Cu2GaAlTe4 (I-42m) / r²SCAN+rVV10 / energy separation ΔE to the next valence band: 0.00 eV
PdSiSe (Pca21) / r2SCAN meta-GGA / energy separation ΔE to the next valence band: 0.00 eV
SiS2 (C2) / r²SCAN+rVV10 / energy separation ΔE to the next valence band: 0.25 eV
Ti2NiPdSn2 (#6) / r2SCAN meta-GGA / energy separation ΔE to the next valence band: 0.01 eV
KCuTiS3 (#11) / r2SCAN meta-GGA / energy separation ΔE to the next valence band: 0.25 eV
Rb2LiAg3F12 (#148) / r2SCAN meta-GGA / energy separation ΔE to the next valence band: 0.03 eV
CsK2CaBr5 (#71) / r²SCAN+rVV10 / energy separation ΔE to the next valence band: 0.00 eV
NaBiCrMoO8 (I-4) / r2SCAN meta-GGA / energy separation ΔE to the next valence band: 0.33 eV